{"formula": "Hf1 Nb1 O9 Sr3 Ta1", "sg": "Amm2, #38", "xc": "DFT-r2SCAN", "enthalpy of formation [eV/atom]": -3.3}